{"compound": "a-SiO2 with an OH site density of 4.1 sites/nm²", "system": "reaction O-H* + HfCp(OMe)3 → O-Hf(C5H5)(OMe)2* + MeOH (HfCp(OMe)3 = (cyclopentadienyl)trimethoxohafnium) at a full inhibitor layer of bis(dimethylamino)dimethylsilane (bound by SiMe2(NMe2)2 + H* → SiC4H12N* + C2H7N; 2.1 per nm²), less one molecule per cell,, 1.45 nm² cell, gas at 10 Pa", "method": "transition-state theory on optB88-vdW//r2SCAN+rVV10", "remark": "not checked against measurements; one patch of a glass that a learned potential made; the reference layer relaxed to a lower form; the slab has a lower form; with estimated vibrations", "activation energy of the reaction from the adsorbed state, from the local Arrhenius slope at 250 °C [eV]": 0.23, "log10 of the forward rate constant from the adsorbed state (s⁻¹) at 250 °C": 6.9, "log10 kr (reverse reaction, kr in s⁻¹) at 250 °C": 10.2, "log10 of the reactive sticking probability at 250 °C": -1.4}
{"compound": "amorphous Si3N4 film surface with NH2 and NH site densities of 4.3 and 4.3 nm⁻², respectively", "system": "reaction N-H* + MoO2Cl2 → N-MoO2Cl* + HCl at a full inhibitor layer of pinacolborane (bound by HBpin + H* → BC6H12O2* + H2; 1.7 per nm²), 1.16 nm² cell, gas at 10 Pa", "method": "transition-state theory on rev-vdW-DF2//r2SCAN+rVV10", "remark": "not checked against measurements; an unconfirmed saddle; its edge-sharing tetrahedra may be unusually reactive; one patch of a glass that a learned potential made; the slab has a lower form; with estimated vibrations", "activation energy of the reaction from the adsorbed state, from the local Arrhenius slope at 400 °C [eV]": 1.07, "log10 of the forward rate constant from the adsorbed state (s⁻¹) at 400 °C": 5.2, "log10 of the reactive sticking probability at 400 °C": -8.7}
{"compound": "bare Ru(0001)", "system": "reaction Ti(NMe2)4 → C8H23N4Ti* + H* (by C-H scission; Ti(NMe2)4 = tetrakis(dimethylamido)titanium) at a full inhibitor layer of butanethiol (bound by BuSH → C4H9S* + ½ H2; 5.7 per nm²), less one molecule per cell,, 1.57 nm² cell, gas at 10 Pa", "method": "transition-state theory on rev-vdW-DF2//r2SCAN+rVV10", "remark": "not checked against measurements; an unconfirmed saddle; with estimated vibrations", "activation energy of the reaction from the adsorbed state, from the local Arrhenius slope at 250 °C [eV]": 2.24, "log10 of the forward rate constant from the adsorbed state (s⁻¹) at 250 °C": -13.5, "log10 of the reactive sticking probability at 250 °C": -28.0}